| Formula | Symmetry | Theory | Result |
|---|---|---|---|
| YAu3In | Pmmn, #59 | r²SCAN | imaginary part of the interband dielectric function at 0.5 eV 92; imaginary part of the interband dielectric function at 0.75 eV 85; imaginary part of the interband dielectric function at 1 eV 55; imaginary part of the interband dielectric function at 1.25 eV 32; imaginary part of the interband dielectric function at 1.5 eV 21; imaginary part of the interband dielectric function at 2 eV 13 |
| LaPd4Pt2 | I4/mmm, #139 | r²SCAN | imaginary part of the interband dielectric function at 3 eV 13; imaginary part of the interband dielectric function at 5 eV 7.7 |
| LaNi2BiAs | P4/nmm, #129 | r²SCAN | imaginary part of the interband dielectric function at 0.5 eV 55; imaginary part of the interband dielectric function at 0.75 eV 48; imaginary part of the interband dielectric function at 1 eV 30; imaginary part of the interband dielectric function at 1.25 eV 18; imaginary part of the interband dielectric function at 1.5 eV 17; imaginary part of the interband dielectric function at 2 eV 16 |
| Y2Zn2Al3 | Cmcm, #63 | r²SCAN | imaginary part of the interband dielectric function at 0.5 eV 35; imaginary part of the interband dielectric function at 0.75 eV 39; imaginary part of the interband dielectric function at 1 eV 38; imaginary part of the interband dielectric function at 1.25 eV 23; imaginary part of the interband dielectric function at 1.5 eV 20; imaginary part of the interband dielectric function at 2 eV 29 |
| Hf3CN2 | Immm, #71 | r²SCAN | imaginary part of the interband dielectric function at 3 eV 2.2; imaginary part of the interband dielectric function at 5 eV 6.3 |
| Y2AgAu2 | P4/mbm, #127 | r²SCAN | imaginary part of the interband dielectric function at 0.5 eV 74; imaginary part of the interband dielectric function at 0.75 eV 45; imaginary part of the interband dielectric function at 1 eV 24; imaginary part of the interband dielectric function at 1.25 eV 20; imaginary part of the interband dielectric function at 1.5 eV 19; imaginary part of the interband dielectric function at 2 eV 9.9 |
| CaYIn6 | P4/mmm, #123 | r²SCAN | imaginary part of the interband dielectric function at 3 eV 7.6; imaginary part of the interband dielectric function at 5 eV 6.1 |
| La4RuCu | C2/c, #15 | r²SCAN | imaginary part of the interband dielectric function at 3 eV 12; imaginary part of the interband dielectric function at 5 eV 7.2 |
| NiRhSe4 | P2/m | r2SCAN+rVV10 | imaginary part of the interband dielectric function at 3 eV 13; imaginary part of the interband dielectric function at 5 eV 4.5 |
| Np2N | P-3m1, #164 | r²SCAN | imaginary part of the interband dielectric function at 3 eV 17; imaginary part of the interband dielectric function at 5 eV 13 |
| Ca2PdZn16 | R3m, #160 | r²SCAN | imaginary part of the interband dielectric function at 0.5 eV 153; imaginary part of the interband dielectric function at 0.75 eV 81; imaginary part of the interband dielectric function at 1 eV 55; imaginary part of the interband dielectric function at 1.25 eV 35; imaginary part of the interband dielectric function at 1.5 eV 28; imaginary part of the interband dielectric function at 2 eV 20 |
| As3P | Cmcm, #63 | r²SCAN | imaginary part of the interband dielectric function at 3 eV 20; imaginary part of the interband dielectric function at 5 eV 10 |